Simulation summary

stepped Nb(110) surface with a single Rh adatom at a close-packed step
functional: r2SCAN+rVV10
remark: the program warned about an electronic state; the slab's magnetism may be an artefact
E_step − E_terrace (adatom at the lower step edge): -0.618 eV

Ru(0001) (clean), band of the rock of CH3 bonded to N (mixed with the antisymmetric deformation of CH3 bonded to N; the highest in wavenumber of 3 such; 4 modes per cell) at the reacting site after the step Ti(NMe2)4 → Ti(NMe2)3* + NMe2*, 1.0 nm² cell
functional: r2SCAN+rVV10
remark: such values missed their lab check in r2SCAN+rVV10; the product may have lower forms
intensity-weighted ⟨ν̃_harm⟩: 1255 cm^-1
harmonic frequency with H replaced by D: 1177 cm^-1

the sublimation Sr2(iPr-guan)4(s) → Sr2(iPr-guan)4(g), molecular crystal, space group P-1, 2 formula units per primitive cell
functional: r2SCAN-D4//rev-vdW-DF2
remark: the same calculation in rev-vdW-DF2 missed its lab check on differences between like compounds
static sublimation energy without vibrational contributions: 168.1 kJ/mol
sublimation enthalpy at 298 K from the static energy with a −2RT correction: 163.2 kJ/mol
D4 dispersion correction to the static sublimation energy: 129.4 kJ/mol

scission of Al(C2H5)3* into Al(C2H5)2* and C2H5* on Al-terminated ZrAl3 (110) in the D0₂₃ (ZrAl3-type) structure
functional: optB88-vdW//rev-vdW-DF2
remark: the same calculation in rev-vdW-DF2 missed its lab check; it probably has a faster way to split; the saddle is mainly another motion than the bond's breaking; a reactant or product has no intact minimum; further bonds break past the saddle
activation energy from the adsorbed reactant: 0.04 eV
E_a,app (from the gas-phase reactant): -1.30 eV

monolayer PtSSe on monolayer ZrS2, Se-Pt-S from the bottom, in AbC CbA stacking, sites lettered from the bottom, anions in capitals, strained to a common lattice
functional: HSE06-D3(BJ) on r2SCAN+rVV10 geometries
remark: not checked against measurements; sensitive to the layer spacing, which this method didn't relax
total energy relative to the AbC AcB stacking: 126.23 meV per unit cell

NbN (No. 187), silver impurity atoms dissolved, rich limits set by the pure elements or spontaneous vacancies, ignoring other compounds
functional: optB86b-vdW on r2SCAN geometries
remark: the same calculation in r2SCAN missed its lab check; this route is in doubt
equilibrium activation energy for diffusion by the N vacancy mechanism, relative to its most stable site (Nb-rich limit): 7.83 eV
equilibrium activation energy Q for diffusion via N vacancies in the N-rich limit, measured from its lowest-energy site: 15.84 eV

a-Si3N4 surface at coverages of 4.3 nm⁻² for NH2 and 4.3 nm⁻² for NH, etch step (*N)2(*NH)SiF + HF(g) → (*N)(*NH)SiF2 + *NH (HF breaking the Si-N back bond (to *N), with a neighbouring group of the surface as the proton's relay), at the Si that starts bonded to F at 1.61, N at 1.70, N at 1.78 and N at 1.82 Å, whose 1.82 Å bond breaks, 1.16 nm² cell
functional: HSE06-D3(BJ)//r2SCAN+rVV10
remark: not checked against measurements; its edge-sharing tetrahedra may be unusually reactive; one patch of a glass that a learned potential made; one site of one small amorphous model; the surface is metastable, as it has a lower form
energy of reaction (infinitely separated reactants to product): -2.06 eV

TiB2 (No. 191), vacancy-mediated gallium diffusion, on Ti's site, paired with a vacancy of Ti, rich limits set by the pure elements or spontaneous vacancies, ignoring other compounds
functional: r2SCAN meta-GGA
remark: this method missed its lab check; may not be converged with the cell's size; an upper bound; diffusion in real samples may be far faster
E_a for diffusion, equilibrium c_v, Ti-rich: 10.16 eV
E_a for diffusion, equilibrium c_v, B-rich: 6.80 eV

wurtzite GaN, boron atom occupying a gallium lattice site paired with lithium in an interstitial position, charge +1, Cs symmetry, local vibrational mode: the 9th highest of 9, in a phonon gap
functional: r2SCAN meta-GGA
vibration angle of the defect's Li atom with respect to the c-axis: 46 °

Hf0.5Zr0.5O2 (polar orthorhombic, No. 29) doped with La and Ta on 6.25% and 6.25% of the cation sites respectively, clamped to the polar phase's (001) plane at -2% biaxial strain, in its own lowest orientation, one quasi-random Hf14Zr14La2Ta2O64 cell
functional: DFT-LDA
remark: not checked against measurements
total energy difference with respect to the Pca2_1 ferroelectric film: -23.0 meV per formula unit

otherwise adsorbate-free AlN(10-10) surface, reaction Ga(CH3)2* + H* → GaCH3* + CH4(g) (elimination from an adsorbed fragment; the group's CH3 leaves with the other site's H) at two bonded surface atoms (Al-H and N-Ga(CH3)2), 1.23 nm² cell
functional: ωB97M-V//r2SCAN+rVV10
remark: not checked against measurements; the forward barrier counts from a state in which a bond has already changed; the surface rearranged as it relaxed
activation barrier from an intermediate: 1.90 eV
ΔE‡_rev (adsorbed products): 1.15 eV

reaction MoF6(g) + 3/2 N2H4(g) → MoN(s) + N2(g) + 6 HF(g)
functional: r2SCAN+rVV10//rev-vdW-DF2
remark: this method missed its lab check, putting depositions too far uphill
ΔE_elec of reaction: 0.28 eV
reaction free energy at 200 °C with each gas at 1 bar: -3.00 eV
reaction free energy at 300 °C with each gas at 1 bar: -3.61 eV
reaction free energy at 400 °C with each gas at 1 bar: -4.22 eV